First-principles data

β-B3Si, neutral B self-interstitial (B_i), 32-atom host supercell, B-rich regime / DFT (LDA) (remark: doubtful: it includes the strain energy of another functional's geometry) / E_f: 3.29 eV